r2SCAN predicts that the Σ3 (112)[1-10] symmetric tilt grain boundary (coherent twin) in bcc V has a d_min(V-V) of 2.55 Å.